Calculated properties

compound, space group, theory, remark, result
La3FeBi, "R3m, rhombohedral", HSE06, -, density of states N(E) averaged over approximately E_F ± 0.2 eV 0.684 states/eV per atom
Ge7Si5C2, R3m, r²SCAN, without LO-TO splitting, ω_max(Γ) 632 cm⁻¹